Task: estimate the DFT-LDA result for MnSnCl₆ (R3) (remark: doubtful).
Answer: harmonic mean of the directional hole effective masses 7.833 m_e

Q: What does DFT (PBE) give for cryolite-type Na3LuF6 (P21/c) (remark: doubtful)?
A: The harmonic mean of the directional hole effective masses is 4.934 m_e.

Task: estimate the r2SCAN meta-GGA result for ordered Na₀.₅Li₀.₅H (P4/mmm) (+1% biaxial strain in the (001) plane).
Answer: harmonic mean of the directional hole effective masses 0.750 m_e

Task: estimate the DFT (PBE) result for α-GeTe (R3m).
Answer: harmonic mean of the directional hole effective masses 0.222 m_e
Measurements on it find a hole mass of 0.3 m_e (2e+20 carriers per cm³, density-of-states).

Q: What does r2SCAN meta-GGA give for ordered Sn₀.₅Ge₀.₅O₂ (I4₁md) (+3% biaxial strain in the (001) plane)?
A: The harmonic mean of the directional hole effective masses is 1.503 m_e.

Task: estimate the r2SCAN meta-GGA result for 3R-MoSSe (+2% uniaxial strain along [11-20], other dimensions held).
Answer: harmonic mean of the directional hole effective masses 0.695 m_e

Task: estimate the WC result for Na₂La₂Ti₃O₁₀ (I4/mmm) (at 2 GPa) (remark: doubtful).
Answer: harmonic mean of the directional hole effective masses 1.570 m_e

Task: estimate the DFT (PBE) result for BAl₂P₂As (Imm2).
Answer: harmonic mean of the directional hole effective masses 0.308 m_e

Task: estimate the DFT (PBE) result for Ga3Al2As5 (Imm2).
Answer: harmonic mean of the directional hole effective masses 0.149 m_e

Q: What does r2SCAN meta-GGA give for ordered ZnS₀.₅Se₀.₅ (P3m1) (+1% biaxial strain in the (11-20) plane)?
A: The harmonic mean of the directional hole effective masses is 0.412 m_e, the E(ε) − E(0) is 1.657 meV atom⁻¹ and the mean in-plane stress σ_∥ (positive = tensile) is 1.308 GPa.

Q: What does GFN1-xTB (tight binding) give for h-BN (P63/mmc) (-2.4% uniaxial strain along [11-20]) (remark: doubtful)?
A: The harmonic mean of the directional hole effective masses is 1.234 m_e.

Task: estimate the mBJ result for ordered In₀.₅GaAl₀.₅O₃ (R3) (remark: doubtful).
Answer: harmonic mean of the directional hole effective masses 2.658 m_e

Q: What does DFT (PBEsol) give for Sr3Ti2SnO9 (P4/mmm) (+1.2% uniaxial strain along [100]) (remark: doubtful)?
A: The harmonic mean of the directional hole effective masses is 1.166 m_e.

Q: What does DFT (PBE) give for LiInS2 (P3m1)?
A: The harmonic mean of the directional hole effective masses is 0.871 m_e, the VRH shear modulus G is 14.53 GPa, the VRH Young's modulus is 37.94 GPa, the elastic tensor component C11 is 66.25 GPa and the elastic tensor component C12 is 31.68 GPa.

Q: What does PBE+D3 give for InGaSSe (R3m)?
A: The harmonic mean of the directional hole effective masses is 0.280 m_e.

Q: What does AM05 give for Ag₂LiScCl₆ (Fm3̄m) (at 1.5 GPa)?
A: The harmonic mean of the directional hole effective masses is 1.307 m_e.

Q: What does DFT (PBE) give for Cs3Bi (Fm-3m) (at 2 GPa)?
A: The harmonic mean of the directional hole effective masses is 0.600 m_e.

Q: What does DFT (PBE) give for AlNbO4 (Imm2) (+3% biaxial strain in the (001) plane, other dimensions held) (remark: doubtful)?
A: The harmonic mean of the directional hole effective masses is 1.801 m_e.

Task: estimate the PBE+D3 result for CuC₅N₃H₄S (P2₁) (at 2 GPa) (remark: doubtful).
Answer: harmonic mean of the directional hole effective masses 1.475 m_e

Q: What does r2SCAN meta-GGA give for Cd4SSeTe2 (Pm)?
A: The harmonic mean of the directional hole effective masses is 0.270 m_e.

Task: estimate the PBE+D3(BJ) result for tungsten(VI) sulfide (P4̄2₁m) (at 2 GPa) (remark: doubtful: the gap is so narrow that the bands may be inverted).
Answer: harmonic mean of the directional hole effective masses 0.671 m_e

Task: estimate the DFT (PBEsol) result for K3BaSe2I (P4/mmm) (remark: doubtful).
Answer: harmonic mean of the directional hole effective masses 0.544 m_e

Q: What does DFT (PBE) give for ordered Pb₄CdS₂.₅Te₂.₅ (Cm) (remark: doubtful)?
A: The harmonic mean of the directional hole effective masses is 0.555 m_e.

Q: What does DFT (PBE) give for AgNaCl₂ (R3̄m) (remark: doubtful)?
A: The harmonic mean of the directional hole effective masses is 1.843 m_e.

Q: What does rev-vdW-DF2 give for ordered Ga₁.₅Al₀.₅BN₃ (Amm2) (at 0.5 GPa) (remark: doubtful)?
A: The harmonic mean of the directional hole effective masses is 0.601 m_e.

Q: What does DFT (PBEsol) give for Y3LuO6 (R3) (remark: doubtful)?
A: The harmonic mean of the directional hole effective masses is 2.014 m_e.

Task: estimate the DFT-LDA result for demicheleite-(Cl) (bismuth thiochloride) (at 3 GPa).
Answer: harmonic mean of the directional hole effective masses 0.598 m_e

Task: estimate the DFT (PBEsol) result for ScInGa₂O₆ (P3m1) (-0.5% biaxial strain in the (0001) plane) (remark: doubtful).
Answer: harmonic mean of the directional hole effective masses 1.159 m_e

Task: estimate the DFT (PBE) result for ordered Sn₀.₂₅Ge₀.₅Si₀.₂₅O₂ (Pmmm).
Answer: harmonic mean of the directional hole effective masses 1.548 m_e, VRH shear modulus G 115.4 GPa and VRH Young's modulus 291.6 GPa

Q: What does DFT (PBE) give for ordered MoS₁.₅Se₀.₅ (P3m1)?
A: The harmonic mean of the directional hole effective masses is 0.849 m_e.

Q: What does DFT (PBE) give for La₂ZrN₂S₂ (P6̄m2)?
A: The harmonic mean of the directional hole effective masses is 0.268 m_e.

Q: What does DFT (PBEsol) give for ZrGe₃O₈ (C222) (remark: doubtful)?
A: The harmonic mean of the directional hole effective masses is 2.646 m_e.